First-principles data

Task: estimate the r2SCAN+rVV10 result for CuGaSnSe4 (space group I-4).
Answer: calculated density 5.49 g/cm^3, decomposition energy ΔE_d (compound minus competing phases) 12 meV per atom and cohesive energy per atom 3.56 eV atom⁻¹
As measured, CuGaSnSe4 (tetragonal) has a density of 5.42 g/cm³ (calculated from X-ray cell).

Q: What does r2SCAN give for HgIn2Te4 (space group I-42m)?
A: The calculated density is 6.19 g/cm^3, the decomposition energy ΔE_d (compound minus competing phases) is -23 meV per atom and the cohesive energy per atom is 2.46 eV atom⁻¹.
Measurements on HgIn2Te4 (defect chalcopyrite, I-4) find a density of 6.3 g/cm³ (structure assignment uncertain).

Q: What does r2SCAN give for Sr3La2Al2O10 (space group I4/mmm, #139)?
A: The calculated density is 5.62 g/cm^3 and the cohesive energy per atom is 6.06 eV atom⁻¹.

Q: What does r2SCAN+D4 give for tetragonal BiOI (space group P4/nmm, #129)?
A: The calculated density is 7.83 g/cm^3 and the decomposition energy ΔE_d (compound minus competing phases) is -35 meV per atom.
In experiments on BiOI (P4/nmm), the density is 7.92 g/cm³.

Q: What does r2SCAN+rVV10 give for Ba5PHF8 (space group P4mm)?
A: The calculated density is 4.87 g/cm^3, the decomposition energy ΔE_d (compound minus competing phases) is 9 meV per atom and the cohesive energy per atom is 5.16 eV atom⁻¹.

Q: What does r2SCAN give for Pb3Zr5Se (space group P6_3/mcm, #193)?
A: The calculated density is 9.55 g/cm^3, the decomposition energy ΔE_d (compound minus competing phases) is -37 meV per atom, the cohesive energy per atom is 5.06 eV atom⁻¹ and the electronic DOS g(E_F) is 0.35 per eV per atom.

Q: What does PBE give for NiSc2 (space group Fddd, #70) (spin polarization neglected)?
A: The calculated density is 4.32 g/cm^3, the cohesive energy per atom is 4.66 eV atom⁻¹ and the electronic DOS g(E_F) is 1.18 per eV per atom.

Task: estimate the r2SCAN result for Co4FeMnTi2 (space group P4/mmm, #123).
Answer: calculated density 7.37 g/cm^3, decomposition energy ΔE_d (compound minus competing phases) 3 meV per atom, cohesive energy per atom 4.87 eV atom⁻¹ and electronic DOS g(E_F) 0.36 per eV per atom

Task: estimate the r2SCAN+rVV10 result for Cs2InBr5 (space group Cmcm).
Answer: calculated density 4.11 g/cm^3, decomposition energy ΔE_d (compound minus competing phases) 21 meV per atom and cohesive energy per atom 3.04 eV atom⁻¹

Task: estimate the r2SCAN+U result for LiCoC2O6 (space group R-3, #148).
Answer: calculated density 3.62 g/cm^3 and decomposition energy ΔE_d (compound minus competing phases) 4 meV per atom

Q: What does r2SCAN give for Be15Ni8Ta6 (space group Fm-3m, #225)?
A: The calculated density is 9.35 g/cm^3, the decomposition energy ΔE_d (compound minus competing phases) is -72 meV per atom, the cohesive energy per atom is 5.32 eV atom⁻¹ and the electronic DOS g(E_F) is 0.31 per eV per atom.

Q: What does r2SCAN+rVV10 give for CsPF6 (space group R-3m, #166)?
A: The calculated density is 3.65 g/cm^3, the decomposition energy ΔE_d (compound minus competing phases) is 6 meV per atom and the cohesive energy per atom is 4.28 eV atom⁻¹.

Task: estimate the r2SCAN+U result for VLi2IO7 (space group P-1, #2).
Answer: calculated density 4.19 g/cm^3 and decomposition energy ΔE_d (compound minus competing phases) 42 meV per atom

Q: What does r2SCAN give for Co4Mn3Ti (space group Im-3m, #229)?
A: The calculated density is 7.77 g/cm^3, the cohesive energy per atom is 4.44 eV atom⁻¹ and the electronic DOS g(E_F) is 0.48 per eV per atom.

Task: estimate the r2SCAN result for Bi2Li8O7 (space group C2/m, #12).
Answer: calculated density 4.79 g/cm^3 and cohesive energy per atom 3.94 eV atom⁻¹

Task: estimate the r2SCAN+U result for double perovskite FeCa2SbO6.
Answer: calculated density 5.03 g/cm^3 and decomposition energy ΔE_d (compound minus competing phases) -19 meV per atom